Computed values

When In4AlSb2As3 [No. 160] is calculated with MACE-MPA-0 (machine-learned potential), the elastic constant C44 is 17.27 GPa, the Poisson's ratio (Hill) is 0.317, the hardness (Vickers, empirical estimate) is 3.037 GPa, the speed of sound (longitudinal, polycrystalline) is 3.834 km/s, the polycrystalline transverse sound velocity is 1.984 km/s and the Debye temperature from elastic wave velocities is 210.4 K.